- a-SiO2 with OH coverage of 4.1 nm⁻², C atom (bonded to 3 H and O; one of 4 alike) of intact adsorbed Hf(OMe)4, coverage = 0.69/nm2: HSE06 ΔSCF on r²SCAN+rVV10 geometries (remark: its lab check passed, but had no case like this; one small patch, and a learned potential made the glass; the surface is metastable, as it has a lower form) EB(C 1s) (adsorbate-free surface E_vac = 0, calibrated to one experimental line) 291.70 eV